Calculated properties

compound & space group & system & theory & remark & total magnetic moment per cell [μB] & max. atomic spin moment m_s [μB] \\
\hline
Ba2CaB2S6 & C2/m & P substituting for S (site 1 of 2), 1 in 18 & DFT-PBEsol & - & 1 & 0.257 \\
Mo2FeCsO8 & P-3 & neutral Fe-on-Mo antisite, 36-atom simulation cell & DFT-r2SCAN & not the ground state & 17 & 4.026 \\
CsFeI4 & P21/c & S substituting for I (site 4 of 4), 1 in 16 & N12 & not the ground state & 18.99 & 3.398 \\
antiferrodistortive STO & - & Gd substitutional on Sr, on 1 of 8 sublattice sites & DFT-PBEsol & doubtful & 6.659 & 6.753 \\
SrHfO3 & Pnma & Ti substituting for Sr, 1 in 8 & DFT-PBEsol & - & 2 & 1.367 \\
wurtzite cadmium selenide & P63mc & Cu substitutional on Cd, on 1 of 18 sublattice sites & DFT-r2SCAN & - & 0.920 & 0.291 \\
ZnSr2NSb & P21/m & Al substitutional on Zn, on 1 of 8 sublattice sites & r²SCANh & - & 1 & 0.082 \\
Sn3Sb4 & P-43m & neutral Sn vacancy defect, 28-atom simulation cell & DFT-r2SCAN & doubtful: the moment doesn't fit the electron count, so bands are partly filled on this k-mesh & 0.742 & 0.051 \\